Relaxed structures from a DFT study of a Si vacancy near the interface of pseudomorphic Si on Si0.75Ge0.25(001)

They can include metastable forms and reference structures, such as a clean host or a free molecule. Learned potentials proposed many of the starting structures, and made any amorphous part.

A periodic cell (Ge60Si419, charge -1, net moment 1 μB), relaxed in HSE06:
479
Lattice="12.287 12.287 0 -12.287 12.287 0 0 0 32.6992" pbc="T T T"
Si -0.619 1.867 0.697
Ge -1.85 5.517 0.721
Si 1.845 6.741 0.711
Si -6.769 7.997 0.708
Si 5.519 7.995 0.707
Ge -3.083 9.215 0.717
Ge 9.203 9.216 0.716
Ge 0.635 10.4 0.693
Si -7.979 11.671 0.716
Si 4.308 11.668 0.717
Si -4.298 12.888 0.689
Si 7.986 12.886 0.689
Si -0.616 14.156 0.695
Si -9.223 15.344 0.713
Si 3.064 15.343 0.715
Si -5.547 16.612 0.69
Si 6.739 16.609 0.692
Ge -1.848 17.811 0.717
Si 1.845 19.031 0.711
Ge 0.633 22.688 0.694
Si -6.127 6.162 2.047
Si 6.16 6.162 2.049
Ge 0.008 0.021 2.087
Si -1.223 3.655 2.11
Si 2.424 4.889 2.056
Si -2.447 7.371 2.118
Si 1.242 8.551 2.105
Si -7.389 9.826 2.081
Si 4.901 9.822 2.082
Si -3.738 11.077 2.085
Si 8.545 11.075 2.085
Ge 0.013 12.308 2.085
Si -8.597 13.51 2.075
Si 3.691 13.507 2.077
Ge -4.912 14.75 2.078
Ge 7.374 14.745 2.08
Si -1.219 15.95 2.102
Si 2.423 17.178 2.055
Si -2.449 19.66 2.118
Si 1.237 20.84 2.106
Ge 4.285 5.541 3.428
Si -4.305 6.764 3.424
Si -5.559 10.445 3.448
Si -6.771 14.095 3.45
Ge 4.284 17.827 3.425
Si -4.307 19.054 3.427
Si 0.605 4.307 3.451
Si -0.598 7.958 3.466
Si 3.069 9.211 3.455
Si 6.729 10.438 3.453
Ge -1.885 11.669 3.491
Ge 10.395 11.666 3.492
Si -10.408 12.898 3.457
Si 1.883 12.894 3.461
Si 5.517 14.086 3.455
Si -3.041 15.34 3.467
Si 9.242 15.325 3.478
Si 0.603 16.598 3.451
Si -0.604 20.249 3.471
Si 3.064 21.504 3.454
Ge -3.679 4.913 4.837
Si 0.005 6.125 4.842
Si 3.642 7.378 4.826
Si -4.929 8.588 4.765
Si 7.356 8.584 4.776
Si -1.207 9.788 4.813
Si -9.802 11.071 4.805
Si 2.494 11.064 4.808
Si -6.148 12.285 4.82
Si 6.14 12.274 4.829
Ge -3.682 17.204 4.84
Si -0.006 18.414 4.845
Si 3.637 19.667 4.818
Si -1.22 22.077 4.82
Ge 1.215 2.449 4.856
Si -2.482 13.538 4.878
Si 9.796 13.52 4.897
Ge 1.216 14.738 4.852
Ge -7.379 15.939 4.862
Ge 4.91 15.936 4.857
Si -1.809 5.504 6.227
Si 1.841 6.73 6.205
Ge -6.762 7.946 6.173
Ge 5.527 7.941 6.19
Ge -3.071 9.154 6.17
Ge 0.636 10.444 6.203
Si -7.992 11.721 6.175
Si 4.302 11.703 6.187
Si -4.335 12.932 6.198
Si 7.946 12.896 6.227
Si -0.651 14.122 6.249
Si -5.525 16.571 6.245
Si 6.766 16.561 6.24
Si -1.819 17.794 6.238
Si 1.833 19.024 6.198
Ge -3.077 21.434 6.19
Ge 0.621 22.748 6.202
Si -0.655 1.832 6.253
Si 3.052 3.07 6.267
Si 3.056 15.353 6.261
Si 1.213 20.856 7.548
Si -0.009 0.024 7.622
Si -1.23 3.676 7.611
Si 2.451 4.912 7.603
Si -2.479 7.306 7.58
Si 1.229 8.557 7.565
Ge -7.366 9.868 7.559
Ge 4.921 9.852 7.589
Ge 8.587 11.026 7.631
Ge -3.672 11.071 7.572
Si 0.006 12.302 7.602
Si -8.605 13.516 7.593
Si 3.689 13.51 7.586
Si -4.928 14.742 7.594
Si 7.364 14.73 7.592
Si -1.238 15.962 7.613
Si 2.446 17.2 7.588
Si -6.162 18.379 7.609
Si 6.13 18.382 7.586
Si -2.494 19.587 7.607
Si -4.317 6.699 8.923
Si 1.853 12.906 8.947
Si 5.524 14.133 8.945
Si 4.297 17.768 8.944
Si 0.614 4.3 8.968
Si 4.297 5.476 8.973
Ge -0.63 7.974 8.959
Ge 3.043 9.19 8.996
Si -5.519 10.443 8.95
Si 6.742 10.366 9.04
Si -1.808 11.668 8.966
Si 10.461 11.667 8.992
Si -10.445 12.932 8.962
Si -6.772 14.159 8.95
Si -3.09 15.336 8.965
Si 9.204 15.333 8.954
Si 0.616 16.581 8.958
Si -4.33 18.973 8.965
Ge -0.632 20.266 8.964
Ge 3.027 21.512 8.957
Si 1.281 2.494 10.335
Si -3.735 4.879 10.294
Si 0.016 6.124 10.341
Ge -4.907 8.574 10.316
Si -9.9 11.087 10.321
Si 2.396 11.07 10.327
Ge -6.116 12.305 10.318
Ge 6.164 12.283 10.341
Si -2.452 13.492 10.297
Si 9.818 13.501 10.321
Si 1.269 14.75 10.302
Si 4.908 15.949 10.328
Si -3.74 17.158 10.33
Si 0.023 18.408 10.333
Ge 3.678 7.287 10.422
Si -1.233 9.844 10.351
Si -7.385 15.953 10.366
Ge 3.689 19.615 10.352
Si -1.254 22.122 10.37
Ge 7.3 8.46 10.464
Ge -0.59 1.818 11.683
Ge -1.889 5.552 11.663
Si -6.742 7.946 11.729
Si -3.064 9.229 11.707
Si 9.198 9.218 11.736
Si 0.605 10.429 11.706
Ge 4.26 11.631 11.721
Ge -8.038 11.703 11.697
Si -4.235 12.879 11.698
Si 8.022 12.908 11.731
Ge -0.585 14.091 11.677
Si 3.076 15.347 11.697
Si -5.544 16.544 11.742
Si 6.742 16.575 11.688
Ge -1.875 17.837 11.676
Si 1.823 19.012 11.731
Si 0.6 22.719 11.708
Si 3.057 3.166 11.765
Si 1.796 6.7 11.772
Si 5.466 7.712 11.972
Si -4.851 14.706 13.019
Si 1.241 20.884 13.05
Ge -1.238 3.7 13.1
Si -2.504 7.399 13.063
Si 1.245 8.602 13.05
Ge -7.369 9.812 13.101
Si -3.669 11.053 13.07
Si 8.6 11.059 13.089
Si 0.011 12.239 13.086
Si 3.644 13.509 13.077
Si -8.634 13.576 13.063
Si 7.384 14.757 13.052
Ge -1.218 15.972 13.101
Si 2.477 17.185 13.072
Si 6.149 18.405 13.079
Si -2.524 19.668 13.08
Si 0.014 24.537 13.089
Si 2.561 5.013 13.215
Ge 4.899 9.732 13.155
Si -6.262 18.061 13.444
Si 0.661 4.336 14.397
Si -4.315 6.774 14.438
Ge -0.632 8.019 14.425
Si -1.836 11.659 14.43
Si 10.449 11.664 14.429
Si -10.432 12.889 14.421
Si 1.842 12.853 14.437
Ge 5.524 14.123 14.442
Ge -6.734 14.197 14.406
Si -3.098 15.384 14.45
Si 9.168 15.395 14.449
Si 0.664 16.582 14.438
Si 4.305 17.816 14.44
Ge -0.639 20.299 14.429
Si 3.021 9.141 14.514
Si 6.787 10.426 14.474
Si -5.497 10.477 14.453
Si -4.323 18.999 14.472
Si 3.042 21.484 14.463
Si -7.187 16.355 15.436
Si 3.66 7.192 15.672
Ge 1.274 2.496 15.783
Si -3.704 4.943 15.808
Ge 0.013 6.132 15.836
Si -4.907 8.623 15.798
Si 7.361 8.57 15.816
Si -1.24 9.865 15.826
Si 2.448 11.031 15.807
Si -9.831 11.063 15.791
Si -6.143 12.308 15.804
Si 6.146 12.252 15.827
Ge -2.468 13.519 15.81
Ge 9.823 13.532 15.808
Ge 1.248 14.723 15.822
Si 4.918 16.001 15.823
Si -3.618 17.223 15.836
Ge 0.047 18.421 15.834
Si 3.702 19.659 15.804
Si -1.246 22.151 15.828
Si 3.233 3.288 16.953
Si 5.456 7.952 17.082
Si -7.99 11.707 17.136
Si -5.507 16.645 17.101
Si -0.59 1.875 17.185
Si -1.874 5.529 17.181
Si 1.889 6.811 17.166
Si -6.749 8.016 17.151
Si -3.075 9.228 17.167
Si 9.203 9.212 17.165
Si 0.606 10.467 17.174
Si 4.289 11.656 17.161
Si -4.333 12.902 17.186
Si 7.961 12.893 17.191
Si -0.617 14.138 17.21
Si 3.109 15.37 17.194
Si 6.756 16.611 17.169
Si -1.813 17.811 17.207
Si 1.901 19.063 17.201
Si 0.615 22.755 17.158
Si -8.549 13.651 18.38
Si 0.014 0.025 18.514
Si -1.231 3.702 18.529
Si 2.491 4.954 18.473
Si -6.143 6.171 18.517
Si 6.149 6.173 18.481
Si -2.461 7.385 18.521
Si 1.227 8.625 18.517
Si 4.91 9.8 18.486
Si -7.373 9.863 18.502
Si -3.694 11.064 18.526
Si 8.598 11.054 18.527
Si 0 12.295 18.539
Si 3.701 13.509 18.521
Si -4.93 14.783 18.48
Si 7.369 14.758 18.519
Si 2.476 17.208 18.542
Si -2.446 19.67 18.524
Si 1.241 20.914 18.517
Si -1.217 15.978 18.553
Si 0.644 4.32 19.836
Si 4.318 5.549 19.85
Si -10.395 12.982 19.788
Si -6.756 14.164 19.838
Si -3.072 3.078 19.874
Si -4.302 6.776 19.874
Si -0.613 8.002 19.866
Si -9.205 9.247 19.864
Si 3.074 9.227 19.864
Si 6.745 10.437 19.858
Si -5.536 10.456 19.871
Si -1.85 11.681 19.877
Si 10.453 11.684 19.863
Si 1.852 12.911 19.876
Si 5.534 14.136 19.877
Si -3.088 15.376 19.86
Si 0.629 16.597 19.889
Si 4.314 17.834 19.883
Si -4.305 19.062 19.857
Si -0.601 20.288 19.868
Si 1.241 2.482 21.196
Si -3.684 4.926 21.22
Si 0.017 6.154 21.203
Si 3.694 7.383 21.211
Si -4.919 8.615 21.226
Si 7.375 8.61 21.219
Si -1.233 9.837 21.225
Si -9.806 11.122 21.174
Si 2.466 11.066 21.223
Si -6.147 12.315 21.201
Si 6.147 12.285 21.218
Si -2.469 13.531 21.216
Si 9.831 13.521 21.221
Si 1.238 14.751 21.231
Si -7.368 15.995 21.207
Si 4.923 15.983 21.228
Si -3.692 17.219 21.213
Si 0.007 18.446 21.226
Si 3.689 19.684 21.221
Si -1.219 22.133 21.217
Si 0.635 22.77 22.542
Si -0.602 1.856 22.555
Si 3.077 3.09 22.56
Si -1.83 5.538 22.559
Si 1.851 6.77 22.565
Si -6.758 8 22.578
Si 5.532 7.996 22.571
Si -3.074 9.226 22.577
Si 9.221 9.227 22.568
Si 0.616 10.453 22.571
Si -7.981 11.698 22.561
Si 4.305 11.682 22.576
Si -4.307 12.915 22.567
Si 7.99 12.902 22.571
Si -0.618 14.141 22.568
Si 3.079 15.371 22.58
Si -5.529 16.599 22.569
Si 6.765 16.595 22.578
Si -1.844 17.828 22.566
Si 1.849 19.064 22.574
Si 0.006 0.017 23.915
Si -1.222 3.694 23.915
Si 2.46 4.926 23.919
Si -6.142 6.152 23.926
Si 6.145 6.153 23.923
Si -2.452 7.377 23.918
Si 1.231 8.609 23.921
Si -7.372 9.85 23.917
Si 4.919 9.837 23.924
Si -3.69 11.071 23.923
Si 8.606 11.064 23.926
Si -0.003 12.297 23.921
Si -8.599 13.535 23.917
Si 3.69 13.525 23.928
Si 7.377 14.747 23.924
Si -4.915 14.756 23.922
Si -1.229 15.985 23.921
Si 2.46 17.217 23.925
Si -2.454 19.67 23.92
Si 1.238 20.919 23.908
Si -3.065 3.075 25.271
Si 0.618 4.31 25.272
Si 4.302 5.536 25.274
Si -4.294 6.761 25.274
Si -0.612 7.993 25.274
Si -9.212 9.232 25.271
Si 3.073 9.224 25.274
Si 6.761 10.448 25.277
Si -5.531 10.454 25.276
Si -1.845 11.682 25.276
Si 10.451 11.683 25.272
Si -10.44 12.916 25.272
Si 1.841 12.912 25.274
Si -6.758 14.14 25.274
Si 5.533 14.135 25.278
Si -3.071 15.365 25.274
Si 0.615 16.599 25.274
Si 4.303 17.824 25.277
Si -4.296 19.051 25.274
Si -0.607 20.292 25.264
Si 1.23 2.468 26.628
Si -3.686 4.915 26.626
Si -0.001 6.149 26.628
Si 3.685 7.379 26.624
Si -4.912 8.606 26.623
Si 7.375 8.604 26.627
Si -1.229 9.836 26.627
Si -9.828 11.072 26.625
Si 2.457 11.067 26.625
Si -6.146 12.295 26.628
Si 6.144 12.29 26.629
Si -2.457 13.524 26.631
Si 9.834 13.522 26.63
Si 1.229 14.755 26.628
Si -7.372 15.98 26.626
Si 4.916 15.978 26.627
Si -3.687 17.206 26.627
Si 0.002 18.445 26.622
Si 3.687 19.671 26.621
Si -1.225 22.126 26.625
Si -0.61 1.851 27.983
Si 3.075 3.078 27.981
Si -1.845 5.528 27.98
Si 1.844 6.764 27.979
Si -6.756 7.988 27.973
Si 5.53 7.987 27.974
Si -3.072 9.221 27.981
Si 9.218 9.222 27.979
Si 0.616 10.449 27.978
Si -7.988 11.68 27.983
Si 4.298 11.677 27.981
Si -4.304 12.906 27.981
Si 7.986 12.904 27.98
Si -0.612 14.139 27.983
Si 3.074 15.365 27.98
Si -5.531 16.589 27.981
Si 6.757 16.587 27.981
Si -1.842 17.82 27.976
Si 1.846 19.054 27.976
Si 0.619 22.738 27.977
Si 0.005 0.005 29.332
Si -1.23 3.689 29.342
Si 2.458 4.921 29.332
Si 6.135 6.143 29.33
Si -2.464 7.37 29.328
Si 1.231 8.606 29.332
Si -7.369 9.829 29.325
Si 4.916 9.827 29.325
Si -3.688 11.064 29.335
Si 8.6 11.063 29.334
Si 0.005 12.292 29.331
Si -8.601 13.523 29.338
Si 3.685 13.522 29.336
Si -4.921 14.745 29.337
Si 7.366 14.743 29.336
Si -1.228 15.98 29.339
Si 2.459 17.21 29.329
Si 6.135 18.43 29.33
Si -2.462 19.66 29.327
Si 1.233 20.895 29.331
Si 0.621 4.304 30.688
Si 4.295 5.531 30.694
Si -4.312 6.758 30.679
Si -0.617 7.98 30.674
Si -9.204 9.211 30.684
Si 3.082 9.21 30.684
Si -5.534 10.446 30.684
Si 6.753 10.445 30.682
Si -1.839 11.681 30.681
Si 10.448 11.681 30.681
Si -10.442 12.903 30.691
Si 1.845 12.902 30.69
Si -6.762 14.132 30.699
Si 5.524 14.131 30.698
Si -3.077 15.357 30.687
Si 9.208 15.354 30.689
Si 0.623 16.593 30.686
Si 4.295 17.818 30.694
Si -4.311 19.046 30.677
Si -0.615 20.27 30.672
Si 1.228 2.459 32.044
Si -3.717 4.909 32.026
Si 0.017 6.151 32.035
Si -4.947 8.593 32.029
Si 7.34 8.593 32.028
Si -1.233 9.824 32.008
Si -9.791 11.061 32.028
Si 2.496 11.06 32.028
Si -6.145 12.283 32.047
Si 6.141 12.282 32.046
Si -2.454 13.517 32.047
Si 9.831 13.514 32.048
Si 1.23 14.746 32.042
Si -3.715 17.199 32.025
Si 0.019 18.442 32.032
Si -1.234 22.112 32.007
Si 3.681 7.37 32.055
Si -7.388 15.974 32.052
Si 4.899 15.973 32.052
Si 3.682 19.659 32.055

A periodic cell (Ge60Si419, charge -2), relaxed in HSE06:
479
Lattice="12.287 12.287 0 -12.287 12.287 0 0 0 32.6992" pbc="T T T"
Si -0.615 1.867 0.695
Ge -1.847 5.518 0.719
Si 1.849 6.74 0.71
Si -6.765 7.995 0.709
Si 5.521 7.994 0.706
Ge -3.079 9.214 0.717
Ge 9.205 9.215 0.715
Ge 0.638 10.398 0.693
Si -7.973 11.667 0.72
Si 4.311 11.666 0.716
Si -4.295 12.885 0.69
Si 7.989 12.886 0.688
Si -0.613 14.152 0.695
Si -9.219 15.342 0.713
Si 3.067 15.34 0.713
Si -5.544 16.61 0.69
Si 6.742 16.609 0.692
Ge -1.846 17.807 0.716
Si 1.848 19.028 0.71
Ge 0.637 22.687 0.693
Si -6.121 6.16 2.05
Si -6.123 18.447 2.048
Ge 0.014 0.021 2.084
Si -1.216 3.657 2.106
Si 2.43 4.889 2.055
Si -2.442 7.37 2.119
Si 1.246 8.549 2.105
Si -7.379 9.822 2.086
Si 4.904 9.821 2.082
Si -3.732 11.074 2.087
Si 8.549 11.075 2.084
Ge 0.017 12.305 2.086
Si -8.59 13.507 2.076
Si 3.695 13.504 2.076
Ge -4.907 14.747 2.078
Ge 7.378 14.744 2.08
Si -1.214 15.946 2.1
Si 2.429 17.175 2.054
Si -2.445 19.658 2.115
Si 1.244 20.838 2.104
Si 0.612 4.306 3.449
Ge 4.292 5.536 3.428
Si -4.298 6.762 3.428
Si 0.611 16.59 3.448
Ge 4.291 17.823 3.426
Si -4.301 19.05 3.425
Si -3.037 3.042 3.473
Si -0.592 7.955 3.468
Si 3.074 9.207 3.457
Si -5.546 10.436 3.457
Si 6.733 10.436 3.452
Ge -1.878 11.662 3.494
Ge 10.402 11.666 3.488
Si -10.401 12.895 3.457
Si 1.889 12.887 3.461
Si -6.763 14.089 3.453
Si 5.522 14.083 3.454
Si -3.034 15.334 3.468
Si -0.597 20.244 3.465
Si 3.072 21.499 3.454
Ge -3.67 4.912 4.841
Si 0.013 6.122 4.843
Si 3.649 7.374 4.827
Si -4.91 8.581 4.78
Si 7.363 8.581 4.773
Si -1.199 9.782 4.819
Si -9.792 11.067 4.805
Si 2.498 11.058 4.813
Si -6.136 12.278 4.824
Si 6.144 12.271 4.829
Ge -3.673 17.199 4.838
Si 0.006 18.408 4.837
Si 3.648 19.663 4.82
Si -1.211 22.074 4.81
Ge 1.225 2.448 4.854
Si -2.472 13.531 4.88
Si 9.807 13.525 4.889
Ge 1.225 14.73 4.852
Ge -7.369 15.934 4.864
Ge 4.917 15.932 4.86
Si -0.644 1.832 6.249
Si -1.799 5.5 6.231
Si 1.849 6.724 6.208
Ge -6.752 7.942 6.179
Ge 5.535 7.935 6.189
Ge -3.047 9.14 6.194
Ge 0.642 10.436 6.213
Si -7.981 11.714 6.177
Si 4.307 11.695 6.191
Si -4.319 12.92 6.204
Si 7.957 12.904 6.215
Si -5.512 16.563 6.246
Si 6.773 16.559 6.242
Si -1.804 17.788 6.23
Si 1.843 19.015 6.195
Ge -3.066 21.434 6.18
Ge 0.629 22.739 6.194
Si 3.062 3.064 6.267
Si -0.639 14.112 6.25
Si 3.063 15.345 6.264
Si 1.223 20.847 7.542
Si 0.002 0.016 7.608
Si -1.22 3.673 7.613
Si 2.461 4.906 7.604
Si -2.444 7.29 7.611
Si 1.239 8.547 7.574
Ge 4.928 9.843 7.592
Ge -7.354 9.864 7.565
Ge 8.605 11.039 7.608
Ge -3.654 11.061 7.587
Si 0.012 12.295 7.613
Si -8.591 13.511 7.592
Si 3.694 13.501 7.593
Si -4.912 14.733 7.595
Si 7.371 14.727 7.594
Si -1.222 15.954 7.607
Si 2.457 17.193 7.589
Si -6.149 18.372 7.605
Si 6.143 18.378 7.591
Si -2.476 19.585 7.59
Si -4.302 6.694 8.931
Si -10.436 12.911 8.948
Si 5.531 14.127 8.95
Si 4.308 17.761 8.947
Si -4.305 18.973 8.944
Si 0.627 4.287 8.971
Si 4.31 5.464 8.97
Ge -0.582 7.939 9.01
Ge 3.051 9.173 9.006
Si -5.507 10.44 8.96
Si 6.766 10.385 9.011
Si -1.793 11.656 8.991
Si 10.474 11.669 8.981
Si 1.86 12.895 8.959
Si -6.757 14.152 8.951
Si -3.067 15.327 8.96
Si 9.213 15.329 8.955
Si 0.627 16.574 8.959
Ge -0.621 20.261 8.959
Ge 3.034 21.5 8.953
Si 1.276 2.463 10.312
Si -3.717 4.876 10.3
Ge -4.893 8.569 10.324
Si -9.887 11.074 10.316
Si 2.407 11.055 10.338
Ge -6.108 12.3 10.328
Ge 6.171 12.276 10.344
Si -2.453 13.486 10.314
Si 9.824 13.495 10.317
Si 1.271 14.741 10.309
Si 4.916 15.943 10.334
Si -3.723 17.153 10.307
Si 0.032 18.403 10.332
Si 0.096 6.083 10.411
Ge 3.708 7.273 10.429
Ge 7.348 8.495 10.407
Si -1.208 9.824 10.377
Si -7.37 15.945 10.365
Ge 3.7 19.608 10.354
Si -1.233 22.127 10.357
Ge -0.588 1.805 11.681
Si 3.063 3.066 11.725
Ge -1.866 5.546 11.674
Si -6.73 7.937 11.732
Si -3.055 9.233 11.723
Si 9.224 9.229 11.718
Si 0.641 10.382 11.737
Ge 4.267 11.622 11.732
Ge -8.032 11.678 11.697
Si -4.25 12.911 11.723
Si 8.028 12.904 11.73
Ge -0.579 14.075 11.691
Si 3.079 15.342 11.703
Si -5.519 16.569 11.718
Si 6.754 16.571 11.691
Ge -1.866 17.833 11.671
Si 1.831 19.009 11.73
Si 0.612 22.718 11.704
Si 1.918 6.599 11.877
Si 5.544 7.77 11.885
Si -4.922 14.73 13.048
Si 1.259 20.886 13.047
Ge -1.236 3.685 13.104
Si -2.49 7.397 13.071
Si 1.297 8.533 13.085
Ge 4.926 9.716 13.148
Ge -7.354 9.801 13.101
Si -3.675 11.067 13.073
Si 8.608 11.056 13.086
Si 0.023 12.21 13.095
Si -8.605 13.534 13.074
Si 3.646 13.501 13.081
Si 7.388 14.752 13.054
Ge -1.233 15.962 13.108
Si 2.475 17.179 13.075
Si 6.157 18.399 13.083
Si -2.492 19.686 13.066
Si 0.019 24.53 13.092
Si 2.663 4.785 13.31
Si -6.207 18.182 13.325
Si 0.657 4.275 14.419
Si -4.314 6.788 14.443
Ge -0.614 8.001 14.439
Si -1.84 11.662 14.434
Si 10.45 11.661 14.43
Si 1.862 12.798 14.447
Si -10.433 12.89 14.421
Ge 5.525 14.123 14.444
Si -3.137 15.401 14.442
Si 0.66 16.561 14.436
Si 4.305 17.816 14.44
Si -4.296 19.035 14.429
Ge -0.617 20.301 14.422
Si 3.103 9.006 14.538
Si 6.796 10.429 14.477
Si -5.514 10.53 14.461
Ge -6.859 14.447 14.47
Si 9.167 15.392 14.454
Si 3.051 21.489 14.463
Si 4.585 4.731 15.152
Si -6.196 12.422 15.741
Ge 1.235 2.454 15.834
Si -3.7 4.95 15.81
Ge 0.043 6.11 15.839
Si 7.377 8.577 15.815
Si -4.919 8.653 15.789
Si -1.239 9.861 15.824
Si 2.482 10.945 15.808
Si -9.832 11.067 15.79
Si 6.138 12.251 15.829
Ge -2.492 13.535 15.799
Ge 9.801 13.521 15.813
Ge 1.25 14.691 15.818
Si 4.916 16.002 15.824
Si -3.701 17.239 15.82
Ge 0.027 18.406 15.83
Si 3.694 19.659 15.803
Si -1.238 22.149 15.827
Si 3.786 7.087 15.858
Si 3.185 3.332 16.937
Si -5.733 16.75 16.923
Si -6.757 8.03 17.145
Si -7.992 11.746 17.117
Si -0.631 1.855 17.203
Si -1.865 5.532 17.182
Si 1.89 6.785 17.226
Si 5.52 8.001 17.18
Si -3.087 9.245 17.162
Si 9.21 9.217 17.167
Si 0.609 10.458 17.17
Si 4.285 11.658 17.167
Si -4.387 12.949 17.154
Si 7.945 12.891 17.196
Si -0.634 14.14 17.198
Si 3.101 15.372 17.19
Si 6.755 16.618 17.168
Si -1.866 17.81 17.181
Si 1.884 19.062 17.194
Si 0.616 22.759 17.158
Si -8.585 13.689 18.357
Si -5.027 14.885 18.363
Si -0.001 0.018 18.527
Si -1.246 3.7 18.541
Si 2.445 4.92 18.527
Si -6.151 6.181 18.511
Si 6.164 6.172 18.508
Si -2.468 7.396 18.513
Si 1.221 8.627 18.529
Si 4.914 9.841 18.526
Si -7.383 9.89 18.482
Si -3.722 11.103 18.497
Si 8.595 11.056 18.532
Si -0.009 12.298 18.524
Si 3.689 13.515 18.519
Si 7.358 14.762 18.521
Si -1.247 15.988 18.532
Si 2.462 17.211 18.536
Si -2.455 19.668 18.523
Si 1.234 20.915 18.514
Si -10.404 12.991 19.784
Si -6.776 14.192 19.797
Si -3.156 15.399 19.794
Si 0.605 4.323 19.878
Si 4.303 5.556 19.852
Si -4.309 6.783 19.868
Si -0.626 8.008 19.87
Si 3.067 9.236 19.877
Si -9.21 9.26 19.852
Si -5.547 10.473 19.856
Si 6.752 10.454 19.884
Si -1.871 11.695 19.855
Si 10.443 11.682 19.874
Si 1.837 12.916 19.871
Si 5.523 14.141 19.878
Si 9.2 15.369 19.881
Si 0.605 16.603 19.874
Si 4.303 17.841 19.875
Si -4.303 19.066 19.876
Si -0.61 20.289 19.864
Si 1.225 2.478 21.209
Si -3.698 4.934 21.221
Si -0.011 6.165 21.223
Si 3.683 7.385 21.217
Si -4.929 8.629 21.213
Si 7.371 8.615 21.232
Si -1.25 9.853 21.213
Si -9.819 11.13 21.168
Si 2.453 11.077 21.226
Si -6.16 12.342 21.171
Si 6.144 12.301 21.23
Si 9.823 13.524 21.226
Si -2.505 13.559 21.17
Si 1.22 14.76 21.22
Si -7.378 16.001 21.2
Si 4.91 15.991 21.224
Si -3.695 17.218 21.21
Si -0.001 18.449 21.221
Si 3.683 19.695 21.21
Si -1.228 22.129 21.222
Si -7.987 11.712 22.544
Si -4.321 12.926 22.546
Si -0.648 14.153 22.541
Si 0.628 22.772 22.541
Si -0.614 1.856 22.566
Si 3.07 3.096 22.558
Si -1.852 5.547 22.573
Si 1.837 6.778 22.569
Si -6.764 8.009 22.569
Si 5.523 8.001 22.574
Si -3.086 9.236 22.57
Si 9.215 9.23 22.578
Si 0.599 10.464 22.565
Si 4.296 11.69 22.577
Si 7.985 12.912 22.582
Si 3.063 15.377 22.572
Si -5.538 16.603 22.562
Si 6.752 16.602 22.577
Si -1.849 17.827 22.564
Si 1.843 19.07 22.566
Si -0.002 0.016 23.919
Si -1.232 3.7 23.919
Si 2.451 4.931 23.918
Si -6.151 6.162 23.922
Si 6.139 6.155 23.921
Si -2.469 7.389 23.922
Si 1.218 8.62 23.919
Si 4.91 9.843 23.925
Si -7.378 9.863 23.905
Si -3.702 11.085 23.91
Si 8.601 11.07 23.933
Si -0.023 12.312 23.906
Si -8.606 13.54 23.912
Si 3.679 13.534 23.924
Si -4.922 14.761 23.914
Si 7.37 14.758 23.928
Si -1.235 15.987 23.917
Si 2.453 17.223 23.92
Si -2.46 19.669 23.921
Si 1.231 20.922 23.905
Si -3.072 3.081 25.276
Si 0.611 4.314 25.273
Si 4.295 5.54 25.271
Si -4.306 6.77 25.276
Si -0.623 8 25.273
Si -9.215 9.238 25.263
Si 3.063 9.231 25.271
Si -5.538 10.462 25.267
Si 6.754 10.453 25.278
Si -1.856 11.69 25.268
Si 10.446 11.685 25.279
Si -10.445 12.919 25.269
Si 1.826 12.92 25.264
Si -6.763 14.143 25.268
Si 5.524 14.141 25.276
Si -3.078 15.368 25.269
Si 0.61 16.602 25.27
Si 4.296 17.83 25.273
Si -4.303 19.052 25.273
Si -0.612 20.292 25.263
Si 1.226 2.471 26.626
Si -3.691 4.923 26.628
Si -0.007 6.155 26.626
Si 3.68 7.384 26.62
Si -4.92 8.616 26.621
Si 7.371 8.607 26.626
Si -1.237 9.845 26.622
Si -9.832 11.075 26.622
Si 2.447 11.075 26.619
Si -6.151 12.3 26.624
Si 6.138 12.296 26.628
Si -2.463 13.529 26.628
Si 9.829 13.527 26.633
Si 1.224 14.76 26.625
Si -7.376 15.983 26.623
Si 4.911 15.984 26.625
Si -3.692 17.207 26.626
Si -0.002 18.446 26.62
Si 3.682 19.677 26.617
Si -1.229 22.126 26.627
Si -0.612 1.854 27.984
Si 3.072 3.08 27.979
Si -1.848 5.533 27.98
Si 1.841 6.767 27.976
Si -6.761 7.993 27.972
Si 5.525 7.989 27.972
Si -3.077 9.226 27.978
Si 9.214 9.222 27.979
Si 0.61 10.454 27.974
Si -7.991 11.682 27.98
Si 4.291 11.682 27.977
Si -4.308 12.908 27.978
Si 7.982 12.907 27.98
Si -0.616 14.141 27.98
Si 3.071 15.368 27.978
Si -5.535 16.59 27.979
Si 6.753 16.591 27.981
Si -1.846 17.821 27.974
Si 1.843 19.057 27.973
Si 0.617 22.739 27.976
Si 0.005 0.006 29.331
Si -1.231 3.693 29.341
Si 2.457 4.924 29.329
Si 6.132 6.145 29.328
Si -2.466 7.375 29.326
Si 1.228 8.61 29.328
Si -7.372 9.832 29.324
Si 4.913 9.831 29.321
Si -3.69 11.067 29.334
Si 8.599 11.065 29.334
Si 0.002 12.295 29.329
Si -8.602 13.525 29.336
Si 3.684 13.525 29.334
Si -4.923 14.746 29.335
Si 7.365 14.746 29.336
Si -1.23 15.981 29.338
Si 2.458 17.212 29.328
Si 6.133 18.434 29.328
Si -2.464 19.66 29.326
Si 1.232 20.897 29.33
Si 0.622 4.306 30.687
Si 4.295 5.531 30.692
Si -4.313 6.759 30.678
Si -0.617 7.982 30.671
Si -9.204 9.211 30.684
Si 3.08 9.211 30.681
Si -5.535 10.446 30.683
Si 6.751 10.446 30.68
Si -1.84 11.682 30.68
Si 10.448 11.681 30.68
Si -10.441 12.903 30.691
Si 1.844 12.903 30.688
Si -6.762 14.132 30.698
Si 5.524 14.132 30.697
Si -3.078 15.356 30.686
Si 9.208 15.355 30.688
Si 0.622 16.593 30.685
Si 4.295 17.819 30.693
Si -4.312 19.046 30.676
Si -0.616 20.27 30.671
Si 1.231 2.46 32.043
Si -3.715 4.91 32.026
Si 0.019 6.153 32.033
Si -4.945 8.593 32.03
Si 7.34 8.593 32.026
Si -1.232 9.825 32.007
Si -9.788 11.061 32.029
Si 2.497 11.061 32.026
Si -6.143 12.283 32.048
Si 6.142 12.282 32.045
Si -2.453 13.516 32.047
Si 9.833 13.515 32.047
Si 1.231 14.747 32.041
Si -3.715 17.198 32.024
Si 0.02 18.441 32.032
Si -1.232 22.112 32.006
Si 3.683 7.372 32.053
Si -7.386 15.974 32.051
Si 4.901 15.974 32.052
Si 3.684 19.659 32.055
